Simulation summary

- TiSe5 [#63]: r2SCAN+D4 transmittance of daylight through a film 10 nm thick 38 %, width of the hyperbolic range of photon energy 0.00 eV, chroma C* 9, lightness L* 73, redness a* 3, yellowness b* 8